{"compound": "Ir(Me-amd)(CO)2 adsorbed on Ir(111) precovered with 5.0 C2H5 per nm²", "system": "1.61 nm² cell, Me-amd: N,N'-dimethylacetamidinate", "method": "rev-vdW-DF2", "C–O bond distance in the adsorbate [Å]": 1.19}
{"compound": "AlH(dmap) adsorbed on Al/Cu-terminated η2-CuAl(001) (axes b < c < a)", "system": "dmap: 1-dimethylamino-2-propoxide", "method": "rev-vdW-DF2", "C–O bond distance in the adsorbate [Å]": 1.43, "Al–N bond distance in the adsorbate [Å]": 2.10, "r_max(C–N), adsorbate-internal bonds [Å]": 1.49, "Al–H bond distance in the adsorbate [Å]": 1.81}